cubic Co$_{3}$Se$_{4}$, (100) facet, slab: large / r²SCAN / adsorption energy of F by r2SCAN -0.261 eV
Cu$_{8}$Ge [I4/mmm], (301) facet / r²SCAN / adsorption energy of F by r2SCAN -0.369 eV
Zn$_{2}$Ag$_{4}$Zr$_{3}$ [Cccm] / r²SCAN (remark: −2.44 eV and −2.22 eV on other faces) / adsorption energy of F by r2SCAN -2.495 eV
Sn$_{3}$Ti$_{5}$O [P6$_{3}$/mcm], (11-22) facet / r²SCAN / adsorption energy of F by r2SCAN -2.542 eV